| Compound | Space group | System | Theory | Remark | Result |
|---|---|---|---|---|---|
| aluminum nitride (AlN) | - | C substitutional on Al (CAl), μ_tot(q = 0) = 1 μB, μ_tot(q = -1) = 0 μB | HISS | this method missed its lab check | (0/-) level relative to the valence band maximum 4.62 eV; (0/-) level's depth below the conduction band minimum 2.00 eV |
| MgZn₃Se₄ | P-43m | vanadium substitutional on Zn, chemically ordered alloy | HSE06 | less sure for a partly filled d or f shell; the host's gap may be too narrow; this method missed its lab check | (+/0) level relative to the valence band maximum 1.42 eV; (+/0) level's depth below the conduction band minimum 1.22 eV |
| HZO (HfZrO₄) | Pc | Fe substitutional on Hf (FeHf), spin state with total moment 4 μB for defect charge +2 and 5 μB for defect charge +1, metastable form of the defect at charge +1 | HSE06 | the same atoms are lower as another defect; the host itself traps this carrier about as well | (2+/+) level relative to the valence band maximum 0.63 eV; (2+/+) level's depth below the conduction band minimum 4.99 eV |
| MgZn7Se8 | F-43m | Sb on Mg's site, an ordered alloy | DD-RSH-CAM | - | (0/-) level relative to the valence band maximum 2.94 eV; (0/-) level's depth below the conduction band minimum 0.26 eV |